Q: What does PET-MAD-S 1.6 (machine-learned potential) give for Ba2Sr2ZnCd (space group Amm2)?
A: The V/N is 42.1 Å^3/atom.